First-principles data

1. RuF5/N2H4 thermal ALD process for Ru on Ru(0001), doses: 10 Pa for 2 s then 100 Pa for 10 s, with 5 s purges: a mean-field microkinetic model on r2SCAN+rVV10//rev-vdW-DF2 (worse than guessing on published processes) (remark: this model missed its lab check; the window has gaps; near this end, may be a numerical spike; near this end, the outcome rests on a by-product's vapour pressure, which is very unsure) minimum temperature of the ALD window, scanned from 50 to 400 °C 200 °C